Computed values

HSE predicts that K2PbSe2O8 (R-3m) (under biaxial strain of -2.4% in the (11-20) plane, other dimensions fixed) has a calculated smallest direct gap of 5.736 eV.